Computed values

| compound | system | method | remark | ΔE_rxn (species adsorbed separately) [eV] |
|---|---|---|---|---|
| the reaction Pt(CH3C(O)CHC(CH2)O)(acac)* → Pt(acac)* + CH3C(O)CHC(CH2)O* on Si-terminated PtSi(011) (axes b < a < c) | acac: acetylacetonate | RPBE//rev-vdW-DF2 | this method puts whole depositions too far uphill | -0.55 |